1. InCrBr₃ (space group P2₁/c, no. 14): GGA-PBE (remark: doubtful: it includes the strain energy of another functional's geometry) formation enthalpy -0.72 eV/atom
2. VCuCl₂F (space group P2/m, no. 10): GGA-PBEsol (remark: not the ground state) formation enthalpy -1.05 eV/atom
3. FeBN₂ (space group P-6m2, no. 187): GGA-PBE (remark: doubtful: it includes the strain energy of another functional's geometry) formation enthalpy 0.22 eV/atom
4. WSiC2 (space group P3m1): GGA-PBEsol formation enthalpy 0.22 eV/atom
5. MoNb7N8 (space group P2/m): GGA-PBE (remark: doubtful: it includes the strain energy of another functional's geometry) formation enthalpy -0.87 eV/atom
6. Eu2SnTiO6 (space group P4/mmm): MACE-MPA-0 (machine-learned potential) formation enthalpy -2.78 eV/atom
7. HgBi₂TiO₆ (space group P4mm, no. 99): LDA (remark: doubtful: it includes the strain energy of another functional's geometry) formation enthalpy -1.87 eV/atom
8. Li₄Ga₄S₃Se₅ (space group P3m1, no. 156): PBE+D3(BJ) formation enthalpy -0.61 eV/atom
9. HfPtSSe₃ (space group P3m1, no. 156): r²SCAN+D3(BJ) formation enthalpy -1.08 eV/atom
10. SrCo₂P₂ (space group I4/mmm, no. 139): vdW-DF-C09 formation enthalpy -0.92 eV/atom
11. Sr₂ZrTiO₆ (space group Fm-3m, no. 225): GGA-PBEsol formation enthalpy -3.29 eV/atom
12. SiZrGe₂O₈ (space group Pmm2, no. 25): LDA (remark: doubtful: it includes the strain energy of another functional's geometry) formation enthalpy -2.41 eV/atom
13. RuCoAl₂ (space group Fm-3m, no. 225): r²SCAN formation enthalpy -0.64 eV/atom
14. Eu₁₂Co₆Sn (space group Im-3, no. 204): PBE+U formation enthalpy 0.07 eV/atom
15. Hf₃Ti₃AuAl₂ (space group Amm2, no. 38): MACE-MPA-0 (machine-learned potential) formation enthalpy -0.24 eV/atom
16. TiSnO (space group P3m1, no. 156): MACE-MPA-0 (machine-learned potential) (remark: doubtful: it relaxed to a cell whose proportions differ from the given one's by over 8%) formation enthalpy -1.60 eV/atom
17. B1 AgCl: r²SCAN+D3(BJ) (remark: doubtful: it includes the strain energy of another functional's geometry) formation enthalpy -0.64 eV/atom [observed: formation enthalpy -127 kJ/mol (cubic, 298 K)]
18. La5In3 (space group P63/mcm): GGA-PBE (remark: doubtful: it relaxed to a cell whose proportions differ from the given one's by over 8%) formation enthalpy -0.37 eV/atom
19. BaSrSi₄ (space group P2/m, no. 10): GGA-PBEsol formation enthalpy -0.40 eV/atom
20. orthorhombic PdS₂ (space group Pbca, no. 61): SCAN (remark: doubtful: it includes the strain energy of another functional's geometry) formation enthalpy -0.38 eV/atom [observed: formation enthalpy -19.4 kcal/mol (298 K)]
21. Nb2C (space group Fd-3m): GGA-PBEsol formation enthalpy -0.46 eV/atom [observed: Nb2C (Mo2C type, hexagonal, P63/mmc): formation enthalpy -190 kJ/mol (298 K)]
22. Al₂TaPO₈ (space group P2, no. 3): r²SCAN+rVV10 (remark: doubtful: it includes the strain energy of another functional's geometry) formation enthalpy -2.93 eV/atom
23. InGaAlSb3 (space group P63mc): LAK (remark: doubtful: it includes the strain energy of another functional's geometry) formation enthalpy -0.24 eV/atom
24. Mg3Cd5Te8 (space group Pm): GGA-PBE formation enthalpy -0.61 eV/atom
25. Al₆N₃PAs₂ (space group Cm, no. 8): r²SCAN+rVV10 (remark: doubtful: it includes the strain energy of another functional's geometry) formation enthalpy -0.87 eV/atom
26. D88 Mo₅Si₃: RPBE (remark: doubtful: it includes the strain energy of another functional's geometry) formation enthalpy -0.28 eV/atom [observed: Mo5Si3 (I4/mcm): formation enthalpy -74 kcal/mol, or -0.401 eV/atom (298 K)]
27. ZrO₂ (space group P3₁21, no. 152): LDA (remark: doubtful: it includes the strain energy of another functional's geometry) formation enthalpy -3.35 eV/atom [observed: ZrO2 (phase not stated): formation enthalpy -1100.6 kJ/mol (298 K)]
28. ZrMoN₂ (space group P-6m2, no. 187): GGA-PBE (remark: doubtful: it includes the strain energy of another functional's geometry) formation enthalpy -0.86 eV/atom
29. ZrTiSi₂ (space group P2/m, no. 10): GGA-PBEsol formation enthalpy -0.63 eV/atom
30. Mn₂AlB₂ MAB phase: GGA-PBE formation enthalpy -0.47 eV/atom
31. alpha-Si₃N₄: GGA-PBE (remark: doubtful: it includes the strain energy of another functional's geometry) formation enthalpy -0.99 eV/atom [observed: formation enthalpy -828.9 kJ/mol (α)]
32. Mg4CuO5 (space group R-3m): MACE-MPA-0 (machine-learned potential) formation enthalpy -2.35 eV/atom